According to optB88-vdW//rev-vdW-DF2, the reaction H2* → 2 H* on Ru(10-15) precovered with 1.2 cymene per nm² (1.69 nm² cell, cymene: p-cymene) (remark: the same calculation in rev-vdW-DF2 missed its lab check on clean surfaces' barriers; the clean surface's value is doubtful; the clean surface's cell may differ in width) has a ΔE_a,app (covered − clean), with gas-phase reference states of -0.22 eV.
At the optB88-vdW//rev-vdW-DF2 level, the reaction Ir(EtCp)(cod)* → Ir(EtCp)* + cod* on Ir(111) precovered with 3.7 CO per nm² (1.61 nm² cell, cod: 1,5-cyclooctadiene) (remark: the same calculation in rev-vdW-DF2 missed its lab check on clean surfaces' barriers; the barrier may be too high, as the path starts above the reactants' lowest state; a lower path, on which other bonds change too, may exist; DFT didn't follow the whole path; it binds differently on the clean surface; the clean surface's value is doubtful) shows a ΔE_a,app (covered − clean), with gas-phase reference states of 0.03 eV.
According to rev-vdW-DF2, the surface reaction CH3OH* → CH3O* + H* over Rh(111) at a Me-amd coverage of 2.5 per nm² (1.57 nm² cell, Me-amd: N,N'-dimethylacetamidinate) (remark: this method missed its lab check on clean surfaces' barriers; it binds differently on the clean surface; the clean surface's cell may differ in width) has a ΔE_a,app (covered − clean), with gas-phase reference states of -0.14 eV.
At the r2SCAN+rVV10//rev-vdW-DF2 level, the dissociation of adsorbed Mo((CH3)3CN)2Cl2 into Mo((CH3)3CN)2Cl* plus Cl* on molybdenum ((110) facet) preloaded with 14.3 Al per square nanometre (supercell area of 1.75 nm²) (remark: the same calculation in rev-vdW-DF2 missed its lab check on clean surfaces' barriers; the clean surface's value is doubtful) shows a ΔE_a,app (covered − clean), with gas-phase reference states of 3.14 eV.